Calculated properties

According to PBEsol+DMFT, VFeCoAu (Pmmm) has a max. long-lived d moment (PM state) of 0.872 μB, a max. d-shell μ_inst of 2.014 μB and a quasiparticle mass enhancement of 2.002.

According to PBEsol+DMFT, TaMnPtRh (I-4m2) has a max. long-lived d moment (PM state) of 3.057 μB and a max. d-shell μ_inst of 3.333 μB.

According to PBEsol+DMFT, NaSrRhF6 (P312, trigonal) (biaxial ε_∥ = +1.6%, (0001) plane) has a max. long-lived d moment (PM state) of 0.034 μB and a max. d-shell μ_inst of 0.779 μB.

According to PBEsol+DMFT, CrTe2 (Pnnm, orthorhombic) ((001)-plane biaxial strain: +1%, cell clamped out of plane) (remark: not the ground state) has a max. long-lived d moment (PM state) of 2.724 μB and a max. d-shell μ_inst of 3.111 μB.